Calculated properties

Pd2NiAu3Sn6 [C2/m], (110) surface plane, 4.0 Å film; DFT (PBEsol); surface energy σ: 0.88 J/m^2
1T-SiTe2, Ir replacing Si (Ir_Si), 1 in 9; r2SCAN+rVV10; DOS within ~0.4 eV of EF: 0.356 states/eV per atom
Ta5Mo4 [I4/mmm], (110) surface plane, 13.6 Å film; EAM (force field); surface energy σ: 2.15 J/m^2
Zn4As7P [P1]; DFT (r2SCAN); density: 4.944 g/cm3; mean nearest-neighbour distance: 2.387 angstrom; a: 5.316 angstrom; lattice constant b: 5.354 angstrom; cell length c: 9.641 angstrom; mean nearest-neighbour (NN) distance of phosphorus for a coordination number of 4: 2.359 angstrom
Ba3Ru2NiO9 [P-3m1], Co replacing Ru (Co_Ru), 1 in 4; hybrid DFT (HSE06) (remark: not the ground state); energy of substitution: 2.52 eV
Hg3SeTe2 [I-4m2], (100) surface plane, 4.5 Å film; PBEsol+D3; computed electronic band gap: 1.18 eV
Co3NiGe8 [C2], neutral Co vacancy (site 3 of 3), 36-atom cell, from the pure elements; PET-OMat-S (machine-learned potential); ΔEf: 1.20 eV
HfZr4C4 [I4/m], neutral C monovacancy (V_C), 36-atom cell; r2SCAN+SOC; DOS within ~0.4 eV of EF: 0.316 states/eV per atom
triclinic CaGe2O5, W replacing Ge (W_Ge) (site 2 of 3), 1 in 12; hybrid DFT (HSE06); computed maximum bandgap in the neighbourhood of the Fermi energy: 2.907 eV; computed highest occupied to lowest unoccupied eigenvalue gap: 1.482 eV; total magnetization of the cell: 2 Bohr magnetons
Ti3Cr2Si3 [P63/mcm], neutral Si monovacancy (V_Si), 32-atom cell, from the pure elements; hybrid DFT (HSE06) (remark: doubtful: it includes the strain energy of another functional's geometry); ΔEf: 3.71 eV
ZnCdAs2O7 [P1]; DFT (LDA) (remark: doubtful: it includes the strain energy of another functional's geometry); Zn2As2O7–Cd2As2O7 mixing energy (P-1 endmembers as reference): -13.59 meV atom⁻¹
MoTe2, two-dimensional (2D) nanosheet; hybrid DFT (HSE06); ionization potential (IP): 5.18 eV
MgPt6Pd [Fm-3m]; DFT (r2SCAN); DOS within ~0.4 eV of EF: 0.942 states/eV per atom
RbCaSb [P4/nmm], (100) surface, 16.0 Å film; DFT (r2SCAN); electron affinity: 2.00 eV
Ti3C2Si MAX phase; DFT (PBEsol); DOS within ~0.4 eV of EF: 0.300 states/eV per atom
Sr2Ag2In [C2/c], (100) surface, 5.1 Å film; hybrid DFT (HSE06) (remark: doubtful: it includes the strain energy of another functional's geometry); surface energy σ: 0.55 J/m^2
BeZnTe2 [Pna21]; HSE12 (remark: doubtful); electron effective mass: 0.35 m_0
Cs3Rb2CuSb2 [R-3m], (10-10) surface, 9.0 Å film; hybrid DFT (HSE06) (remark: doubtful: the gap is so narrow that the bands may be crossed or inverted); computed direct gap Eg,dir: 0.199 eV
HfZrTiNi4As4 [Pm], Ta substituting for Ti, 1 in 4; DFT (r2SCAN); DOS within ~0.4 eV of EF: 0.391 states/eV per atom
Pd5S2 [C2/c]; PET-OMAD-S (machine-learned potential) (remark: without LO-TO splitting); highest phonon wavenumber at q = 0 (without LO–TO splitting): 332 cm-1
Lu4Sc2IrO12 [P1]; DFT (PBEsol); magnetization M: 0.16 Bohr magnetons per atom
MgCo [Fd-3m], neutral Co vacancy (site 1 of 2), 24-atom cell; r2SCAN+rVV10; DOS within ~0.4 eV of EF: 0.620 states/eV per atom; spin polarisation near the Fermi level: -45.23 %; total magnetization of the cell: 18.08 Bohr magnetons; maximum site-projected spin moment: 1.892 Bohr magnetons
CoPt2Cu4 [Immm], (100) surface plane, 5.3 Å film; r2SCAN+rVV10; magnetization M: 0.34 Bohr magnetons per atom
Sr5Pt2Sn [I4/mcm]; hybrid DFT (HSE06); DOS within ~0.4 eV of EF: 0.487 states/eV per atom; Hill-averaged shear modulus GH: 16.02 GPa; Young's modulus E in the Hill approximation: 41.44 GPa; elastic tensor component C11: 52.36 GPa; elastic tensor component C12: 29.85 GPa; elastic tensor component C13: 23.07 GPa